Calculated properties

* Be2YTaSi2 in P-3m1: PET-OMat-S (machine-learned potential) volume per atom 14.9 A^3/atom
* rhodium (Rh), slab cut parallel to the (111) plane, t ≈ 11 Å, outermost Rh atoms replaced with Co: GGA-PBEsol mean nearest-neighbour distance 2.540 Å, thickness between the outermost atoms 8.383 Å, minimum distance d_min from a substitution site to any atom in the rest of the slab 2.506 Å
* MnP-type molybdenum monoarsenide, (001) surface plane, 12.8-Å-thick slab: GGA-PBEsol calculated E_g 0.00 eV
* ZrTi2 in P-6m2, (11-20) surface, 7.0 Å film: EAM (force field) γ_surf 1.30 J/m^2
* CdCaO2 in P-4m2, neutral Ca vacancy, 32-atom cell: LDA total magnetic moment per cell 2 μB, highest spin magnetic moment among all atomic sites 0.345 μB
* W3MoSSe7 in P3m1, No. 156, neutral selenium vacancy (VSe) (site 4 of 7), relative to the pure elements, supercell of 36 atoms: PBE+D3(BJ) formation energy 3.08 eV
* Pt3S2Se4 in P3m1, No. 156, neutral sulfur vacancy (VS) (site 1 of 2), relative to the pure elements, supercell of 36 atoms: r²SCAN (remark: doubtful: it includes the strain energy of another functional's geometry) formation energy 1.60 eV
* GeSc2Se2Te2 in Imm2, (100) surface, 8.6 Å film: HSE03 EA 3.85 eV
* cobalt palladium silicide (CoPdSi2) in P21, No. 4, (001) surface plane, 9.2-Å-thick slab: LDA work function φ 4.91 eV
* magnesium zinc oxide (MgZnO2), slab cut parallel to the (11-20) plane, ~8 Å slab cut parallel to the {110} planes of the cubic parent structure: GGA-PBEsol EA 3.60 eV
* HfZrTiN3 in P3m1: GGA-PBEsol compression modulus 276 GPa
* zirconium tungsten telluride (ZrWTe8) in P422, No. 89: PET-OMat-S (machine-learned potential) c44 10.08 GPa
* tungsten molybdenum silicide (WMo2Si6) in C222, No. 21, (001) surface plane, 13.2-Å-thick slab: GGA-PBE (remark: doubtful: it includes the strain energy of another functional's geometry) γ_surf 1.99 J/m^2
* indium gallium sulfide (InGa3S4), two-dimensional crystal: GGA-PBE (remark: doubtful: it includes the strain energy of another functional's geometry) mixing energy relative to isostructural GaS and InS sheets 18.60 meV/atom
* calcium silver phosphide (CaAgP) in P-62m, No. 189, (10-10) surface plane, 6.0-Å-thick slab: PET-MAD-S 1.6+D3(BJ) (machine-learned potential) γ_surf 1.38 J/m^2
* niobium tetratelluride (NbTe4) in P4/mcc, No. 124, (110) surface plane, 13.8-Å-thick slab: GGA-PBEsol γ_surf 0.29 J/m^2